A 2D sheet of orthorhombic PAsO4 in Pnma, No. 62 (1-layer) was studied in PBE+D3(BJ), where its E_form equals -1.62 eV atom⁻¹. Within PBE, a neutral P vacancy defect (Vac(P)) (next to 3 Al and 1 In) in trigonal In2AlP3 in P3m1, No. 156 (24 atoms per supercell, pure elements as reference) is found to have an energy of formation of 3.41 eV.